DFT results

compound; symmetry; functional; result
Ca2Pt4Zn3In; P-4m2; r2SCAN; "Pt 5d PDOS per atom integrated over occupied states 9.3; platinum 5d band centre (filled states only, Fermi level at zero) -3.15 eV; Zn 3d PDOS per atom integrated over occupied states 10; zinc 3d band centre (filled states only, Fermi level at zero) -7.26 eV; In 5s PDOS per atom integrated over occupied states 1.4; indium 5s band centre (filled states only, Fermi level at zero) -5.98 eV"
Ti3MoGa; No. 12; r2SCAN; "magnitude of the Ga quadrupole coupling constant 24.7 MHz; highest Ga NQR frequency 12.4 MHz"